Compound; Case; Method; Remark; Result
gas-phase reaction SiH3(iBu) → SiH4 + Me2C=CH2; -; ωB97M(2)//PBE0-D3(BJ); not checked against measurements; ΔH(298 K) of reaction 102.8 kJ/mol
substitutional N at the O site in a-InGaZnO with In:Ga:Zn = 2:1:2; O site with Zn–O = 1.96 Å and In–O = 2.10, 2.18, 2.33 Å before defect formation, E_F = E_CBM, chemical potentials from ½N2 and ½O2; HISS; "a learned potential made the glass; not checked against measurements, and a related check on crystals missed; one site in one model; may include the glass's own relaxation; includes a lasting rearrangement of the glass"; formation energy in charge state +1 5.49 eV